We ran TASK on r²SCAN geometries on P-4m2 Si3Ge with 2.5×10²⁰ Bi atoms/cm³ occupying 0.694% of the Si positions (ordered alloy, periodic array of neutral dopants, site beside 2 Si and 2 Ge, at the undoped r2SCAN lattice, site symmetry mm2, no spin-orbit coupling) (remark: the same calculation in HSE06 missed its lab check; another form is close in energy, and other methods may prefer it) and found that its calculated bandgap shift upon doping, measured between the host-like band edges is -0.018 eV.
When In2O3 (Ia-3) doped with aluminum to 4.8×10²⁰ cm⁻³ (1.56% of the indium sites) (neutral dopant in a periodic supercell, site coordinated by 6 O, undoped r2SCAN lattice parameters, site symmetry -3, without SOC) is calculated with DFT (r2SCAN) (remark: the same calculation in HSE06 missed its lab check; another form is close in energy, and other methods may prefer it), the calculated bandgap shift upon doping, measured between the host-like band edges is 0.000 eV.
We ran HSE06 on r²SCAN geometries on Cd-substituted InAs (F-43m, 3.7% Cd occupancy on the In site, 6.6×10²⁰ cm⁻³) (periodic doping, neutral charge state, lattice vectors held at pristine r2SCAN+rVV10 values, SOC off) (remark: this method missed its lab check) and found that its calculated bandgap shift upon doping, measured between the host-like band edges is -0.034 eV.
When diamond (Fd-3m) with N on 0.781% of the C sites (1.4×10²¹ cm⁻³) (periodic array of neutral dopants, at the undoped r2SCAN lattice, site symmetry 3m, no spin-orbit coupling) is calculated with HSE06 on r²SCAN geometries (remark: not checked against measurements; other states lie between the host-like edges), the calculated bandgap shift upon doping, measured between the host-like band edges is -0.056 eV and the calculated HOMO–LUMO gap of the doped supercell over the sampled k-points is 2.091 eV.
We ran LAK on r²SCAN geometries on InGaZnO4 (R3m) containing 1.4×10²¹ cm⁻³ of Be_Zn defects (11.1% of Zn sites) (periodically doped crystal, Ga and Zn segregated by layer, neutral dopants, cell held at the pristine r2SCAN size and shape, no spin-orbit interaction) (remark: the same calculation in HSE06 missed its lab check) and found that its calculated bandgap shift upon doping, measured between the host-like band edges is 0.083 eV.
We ran DFT (r2SCAN) on SnO2 (P42/mnm) with Sb on 2.08% of the Sn sites (5.7×10²⁰ cm⁻³) (periodic array of neutral dopants, at the undoped r2SCAN lattice, no spin-orbit coupling) (remark: the same calculation in HSE06 missed its lab check) and found that its calculated bandgap shift upon doping, measured between the host-like band edges is -0.077 eV.
We ran DFT (r2SCAN) on β-Ga2O3 (C2/m) containing Si_Ga defects at 6.3×10²⁰ cm⁻³ (1.67% of all Ga sites) (charge-neutral periodic doping, site bonded to 4 oxygen atoms, cell fixed to the undoped r2SCAN lattice, no spin-orbit interaction) (remark: the same calculation in HSE06 missed its lab check) and found that its calculated bandgap shift upon doping, measured between the host-like band edges is -0.007 eV.
When Si3Ge (P-4m2) with Al on 12.5% of the Ge sites (1.5×10²¹ cm⁻³) (ordered alloy, periodic array of neutral dopants, at the undoped r2SCAN lattice, no spin-orbit coupling) is calculated with DFT (r2SCAN) (remark: the same calculation in HSE06 missed its lab check), the calculated bandgap shift upon doping, measured between the host-like band edges is -0.047 eV.
We ran TASK on r²SCAN geometries on substitutional Ge_(1−x)Bi_x (Fd-3m, x = 3.12%, [Bi] = 1.4×10²¹ cm⁻³) (neutral dopants in a periodic supercell, undoped r2SCAN lattice parameters, without SOC, CBM taken at L) (remark: the same calculation in HSE06 missed its lab check; the band edge that is followed isn't the host's outermost in this method) and found that its calculated bandgap shift upon doping, measured between the host-like band edges is -0.087 eV.
When β-Ga2O3 (C2/m) with Ge on 1.67% of the Ga sites (6.3×10²⁰ cm⁻³) (periodic array of neutral dopants, site beside 4 O, at the undoped r2SCAN lattice, site symmetry m, no spin-orbit coupling) is calculated with TASK on r²SCAN geometries (remark: the same calculation in HSE06 missed its lab check; another form is close in energy, and other methods may prefer it), the calculated bandgap shift upon doping, measured between the host-like band edges is -0.073 eV.
When bulk SnO2 (P42/mnm) in which Zr substitutes for 6.25 mol% of the Sn (dopant density 1.7×10²¹ cm⁻³) (periodically repeated neutral dopants, lattice constants fixed at the undoped r2SCAN values, no SOC) is calculated with DFT (r2SCAN) (remark: the same calculation in HSE06 missed its lab check), the calculated bandgap shift upon doping, measured between the host-like band edges is 0.282 eV.
When P-4m2 Si3Ge with 7.5×10²⁰ In atoms/cm³ occupying 6.25% of the Ge positions (periodically doped ordered alloy, neutral impurities, r2SCAN cell parameters from before doping, excluding SOC) is calculated with DFT (r2SCAN) (remark: the same calculation in HSE06 missed its lab check), the calculated bandgap shift upon doping, measured between the host-like band edges is -0.095 eV.
We ran LAK on r²SCAN geometries on Al-substituted 4H-SiC (P63mc, dopant concentration 7.6×10²⁰ cm⁻³, 1.56% of Si positions) (periodic neutral impurity centers of 3m symmetry, hexagonal site with a first shell of 4 C, pristine r2SCAN lattice vectors, non-SOC calculation) (remark: the same calculation in HSE06 missed its lab check; another form is close in energy, and other methods may prefer it) and found that its calculated bandgap shift upon doping, measured between the host-like band edges is -0.029 eV.
When Te-substituted InAs (F-43m, 3.12% Te occupancy on the As site, 5.6×10²⁰ cm⁻³) (periodic doping, neutral charge state, lattice vectors held at pristine r2SCAN+rVV10 values, SOC off) is calculated with DFT (r2SCAN) (remark: the same calculation in HSE06 missed its lab check), the calculated bandgap shift upon doping, measured between the host-like band edges is 0.033 eV.
We ran LAK on r²SCAN geometries on SiGe (F-43m) with Sn on 3.7% of the Ge sites (8.7×10²⁰ cm⁻³) (ordered alloy, periodic array of neutral dopants, at the undoped r2SCAN lattice, no spin-orbit coupling) (remark: the same calculation in HSE06 missed its lab check) and found that its calculated bandgap shift upon doping, measured between the host-like band edges is -0.035 eV.
We ran LAK on r²SCAN geometries on InGaZnO4 (R3m) doped with tin to 7.7×10²⁰ atoms/cm³ (6.25% of the zinc sites) (periodically doped crystal, Ga and Zn segregated by layer, neutral dopants, cell held at the pristine r2SCAN size and shape, no spin-orbit interaction) (remark: not checked against measurements; its carriers just fill a band of the ordered array, and might be free in a random alloy) and found that its calculated bandgap shift upon doping, measured between the host-like band edges is -0.091 eV.
We ran LAK on r²SCAN geometries on heavily iodine-doped ZnO (P63mc, 2.78% of the oxygen replaced, 1.2×10²¹ dopant atoms/cm³) (periodically repeated neutral dopants, lattice constants fixed at the undoped r2SCAN values, no SOC) (remark: the same calculation in HSE06 missed its lab check) and found that its calculated bandgap shift upon doping, measured between the host-like band edges is 0.024 eV.
When As-doped 3C-SiC (F-43m) with 3.7% of the C sites substituted (1.8×10²¹ cm⁻³) (periodically repeated neutral dopants, lattice constants fixed at the undoped r2SCAN values, no SOC) is calculated with TASK on r²SCAN geometries (remark: the same calculation in HSE06 missed its lab check), the calculated bandgap shift upon doping, measured between the host-like band edges is -0.313 eV.
When crystalline silicon (Fd-3m) with 3.9×10²⁰ cm⁻³ of gallium impurities occupying 0.781% of the lattice sites (periodically repeated neutral dopants, lattice constants fixed at the undoped r2SCAN values, no SOC) is calculated with LAK on r²SCAN geometries (remark: the same calculation in HSE06 missed its lab check), the calculated bandgap shift upon doping, measured between the host-like band edges is -0.062 eV.
We ran TASK on r²SCAN geometries on β-Ga2O3 (C2/m) with Zr on 4.17% of the Ga sites (1.6×10²¹ cm⁻³) (periodic array of neutral dopants, site beside 6 O, at the undoped r2SCAN lattice, site symmetry m, no spin-orbit coupling) (remark: the same calculation in HSE06 missed its lab check) and found that its calculated bandgap shift upon doping, measured between the host-like band edges is 0.094 eV.
We ran TASK on r²SCAN geometries on Ge-doped 3C-SiC (F-43m) with 3.7% of the Si sites substituted (1.8×10²¹ cm⁻³) (periodically repeated neutral dopants, lattice constants fixed at the undoped r2SCAN values, no SOC) (remark: the same calculation in HSE06 missed its lab check) and found that its calculated bandgap shift upon doping, measured between the host-like band edges is 0.008 eV.
We ran LAK on r²SCAN+rVV10 geometries on 2H-phase MoSe2 (P63/mmc) with 4.17% Nb-for-Mo substitution (dopant concentration 6.7×10²⁰ cm⁻³) (layered bulk, periodic dopants (q = 0), undoped r2SCAN+rVV10 cell, w/o SOC) (remark: the same calculation in HSE06 missed its lab check) and found that its calculated bandgap shift upon doping, measured between the host-like band edges is -0.037 eV.
We ran LAK on r²SCAN geometries on 4H-SiC (space group P6₃mc) in which Sn replaces 6.25% of the Si atoms (3.0×10²¹ cm⁻³) (periodic neutral impurity centers of 3m symmetry, hexagonal site with a first shell of 4 C, pristine r2SCAN lattice vectors, non-SOC calculation) (remark: the same calculation in HSE06 missed its lab check; another form is close in energy, and other methods may prefer it; other states lie between the host-like edges) and found that its calculated bandgap shift upon doping, measured between the host-like band edges is -0.113 eV.
When SiGe (F-43m) with Bi on 0.926% of the Ge sites (2.2×10²⁰ cm⁻³) (ordered alloy, periodic array of neutral dopants, at the undoped r2SCAN lattice, no spin-orbit coupling) is calculated with LAK on r²SCAN geometries (remark: the same calculation in HSE06 missed its lab check), the calculated bandgap shift upon doping, measured between the host-like band edges is -0.024 eV.
When the P42/mnm phase of SnO2 in which hydrogen substitutes for 1.56% of the oxygen atoms (8.6×10²⁰ dopants per cm³) (periodically repeated neutral dopants, lattice constants fixed at the undoped r2SCAN values, no SOC) is calculated with HSE06 on r²SCAN geometries (remark: this method missed its lab check), the calculated bandgap shift upon doping, measured between the host-like band edges is 0.113 eV.
When ZnO (P63mc) with Al on 2.78% of the Zn sites (1.2×10²¹ cm⁻³) (periodic array of neutral dopants, at the undoped r2SCAN lattice, no spin-orbit coupling) is calculated with DFT (r2SCAN) (remark: the same calculation in HSE06 missed its lab check), the calculated bandgap shift upon doping, measured between the host-like band edges is -0.013 eV.
When InGaZnO4 (R3m) doped with aluminum to 7.7×10²⁰ atoms/cm³ (6.25% of the indium sites) (periodically doped crystal, Ga and Zn segregated by layer, neutral dopants, cell held at the pristine r2SCAN size and shape, no spin-orbit interaction) is calculated with TASK on r²SCAN geometries (remark: the same calculation in HSE06 missed its lab check), the calculated bandgap shift upon doping, measured between the host-like band edges is 0.002 eV.
We ran TASK on r²SCAN geometries on InGaZnO4 (R3m) with W on 25% of the In sites (3.1×10²¹ cm⁻³) (crystal with Ga and Zn in separate layers, periodic array of neutral dopants, at the undoped r2SCAN lattice, no spin-orbit coupling) (remark: the same calculation in HSE06 missed its lab check; dopant states pin the Fermi level, so the carrier count is an estimate) and found that its calculated bandgap shift upon doping, measured between the host-like band edges is 0.317 eV.
We ran HSE06 on r²SCAN geometries on 4H-SiC (P63mc) with Sn on 1.56% of the C sites (7.6×10²⁰ cm⁻³) (periodic array of neutral dopants, site beside 4 Si (hexagonal), at the undoped r2SCAN lattice, site symmetry 3m, no spin-orbit coupling) (remark: this method missed its lab check; another form is close in energy, and other methods may prefer it; other states lie between the host-like edges) and found that its calculated bandgap shift upon doping, measured between the host-like band edges is 0.108 eV.
We ran LAK on r²SCAN geometries on InAs (F-43m) with S on 3.12% of the As sites (5.6×10²⁰ cm⁻³) (periodic array of neutral dopants, at the undoped r2SCAN+rVV10 lattice, no spin-orbit coupling) (remark: the same calculation in HSE06 missed its lab check) and found that its calculated bandgap shift upon doping, measured between the host-like band edges is -0.041 eV.
We ran TASK on r²SCAN geometries on crystalline silicon (Fd-3m) with 3.9×10²⁰ cm⁻³ of tin impurities occupying 0.781% of the lattice sites (periodically repeated neutral dopants, lattice constants fixed at the undoped r2SCAN values, no SOC) (remark: the same calculation in HSE06 missed its lab check) and found that its calculated bandgap shift upon doping, measured between the host-like band edges is -0.023 eV.
When Ge-substituted InAs (F-43m, 3.7% Ge occupancy on the As site, 6.6×10²⁰ cm⁻³) (periodic doping, neutral charge state, lattice vectors held at pristine r2SCAN+rVV10 values, SOC off) is calculated with DFT (r2SCAN) (remark: the same calculation in HSE06 missed its lab check), the calculated bandgap shift upon doping, measured between the host-like band edges is -0.061 eV.